First-principles data

Compound & Symmetry & System & Theory & Remark & Result \\
\hline
amorphous In-Ga-Zn-O (In:Ga:Zn = 2:1:3) & - & O atom (of a hydroxyl; neighbours Zn at 1.95 Å (which has 4 O), Zn at 2.03 Å (5 O), In at 2.40 Å (5 O); H at 0.970 Å; 0.97 Å from the defect) at interstitial H (charge -1; as a hydroxyl; nearest metals Zn at 2.5 Å, Zn at 2.5 Å, In at 2.7 Å, Ga at 2.7 Å and Zn at 3.2 Å) & HSE06 on r2SCAN geometries & such values missed their lab check; a learned potential made the glass; it may ionize in a larger cell; metals trap two of the electrons, and in HSE06 such forms are almost never as stable as charge +1 & ¹⁷O QCC (C_Q) -6.11 MHz; quadrupolar asymmetry 0.59 \\
germanium & - & vacancy-As pair (V_Ge–As_Ge), net spin moment: 0 μB for charge -1, 1 μB for charge -2 & HSE06 + one-dimensional multiphonon theory & the spin is unsure; depends on the cell's size; from an extrapolated curve; other routes probably dominate; such values missed their lab check badly, and real capture can be far faster & σ_n(T = 300 K) for direct multiphonon capture of an electron at a defect of charge -1 1e-18 cm²; σ_n(T = 150 K) for direct multiphonon capture of an electron at a defect of charge -1 3.5e-21 cm²; σ_n(T = 450 K) for direct multiphonon capture of an electron at a defect of charge -1 9.7e-18 cm²; C_n (300 K, direct multiphonon capture, defect charge q = -1 before capture) 2.6e-11 cm³/s; thermal activation energy of σ_n near 300 K, electron capture at q = -1 0.17 eV \\
adsorbed tantalum cluster of 3 atoms on single-layer MoTe2 & - & most stable flat-lying geometry & r2SCAN+rVV10 & the program warned about an electronic state & d_min(Ta-Ta) in the cluster 2.56 Å; nearest-neighbour distance to surface Te 2.65 Å; q_B(cluster) 1.54 e; net Hirshfeld spin moment of the cluster 0.9 μB; cluster adhesion energy referenced to the unrelaxed gas-phase cluster in its supported shape (positive means bound) 4.43 eV \\
the aqueous cleavage of the Ga-O bond of Ga(OH)2(H2O)-OIn(OH)2(H2O) (a cluster model of an oxide of In, Ga, Zn or Sn, such as IGZO or ITO) by oxalic acid & - & 3 further explicit waters, etchant at 1 mol/L, a path on which the metal first binds the new group & PBE0-D3(BJ)/SMD//B3LYP-D4 & this method missed its lab check; includes the metal's uptake of water; the metal may hold too few waters; forms with a further bridge, which can be much lower, were left out & Gibbs free energy of the reactant complex relative to the separated reactants at 25 °C -37.6 kJ mol⁻¹; free energy of the Ga–O bond-forming transition state TS1 relative to the isolated reactants at 25 °C -34.2 kJ mol⁻¹; relative Gibbs energy ΔG of the intermediate (bond uncleaved, incoming non-water group bound to the metal, 25 °C, separated reactants as zero) -58.9 kJ mol⁻¹; Gibbs free energy of TS2 (Ga–O bond cleavage) relative to the separated reactants at 25 °C -7.9 kJ mol⁻¹; ΔG_PC relative to isolated reactants (T = 25 °C) -42.8 kJ mol⁻¹ \\
aqueous-phase Si–N bond cleavage by H2O in the silicon nitride model cluster Si(OH)3-NHSi(NH2)3 & - & neat H₂O, 3 added explicit H₂O, associative route other than the lowest-lying one located & ωB97M-V/SMD//B3LYP-D4 & this method missed its lab check; ωB97M-V's Si-N barriers are far below those from measured etch rates & ΔG‡ at 25 °C (maximum rise in G from the reactants or any prior minimum) 83.2 kJ mol⁻¹ \\
α-cristobalite SiO2(101) surface with 4.9 single silanol groups per nm² & - & C atom (in C4H12NOSi; bonded to N and 3 C) of the adsorbed product of the step O-SiH2(NHtBu)* + OH → O-SiH(NHtBu)(OH)* + H (earlier: SiH2(NHtBu)2 binds at O-H and loses NHtBu as tBuNH2), coverage = 0.61/nm2 & HSE06 ΔSCF on r2SCAN+rVV10 geometries & its lab check passed, but had no case like this; the product may have lower forms & C 1s core-level binding energy (CLBE, from the surface's pre-adsorption vacuum level, aligned to one measured peak) 291.70 eV \\
rutile tin(IV) oxide & No. 136 & Zn-Ta pair (Zn_Sn–Ta_Sn), charge +1, spin 1, about C1 symmetry, nucleus: Sn with 6 O at 2.03 to 2.07 Å, 4.7 Å from the atom with the most spin & DFT-HSE06 & the isotropic part lacks core polarization & tin-119 hyperfine tensor eigenvalue with the smallest absolute value 11.1 MHz; ¹¹⁹Sn HFC tensor principal value (second largest in magnitude) 11.4 MHz; largest-magnitude ¹¹⁹Sn A-tensor principal component 11.8 MHz \\
wurtzite AlN & P63mc & Be on Al's site next to Zr on Al's site, charge 0, atom: N with 1 Be at 1.84 Å, 2 Al at 1.87 Å and 1 Zr at 2.01 Å, 1.8 Å from the defect & r2SCAN ΔSCF & such values missed their lab check & N 1s core-level shift (CLS) referenced to the ideal bulk crystal -0.41 eV; initial-state contribution to the N 1s core-level shift relative to the perfect crystal -0.13 eV; ΔE_B(N 1s) due to final-state effects (vs. the pristine host) -0.28 eV \\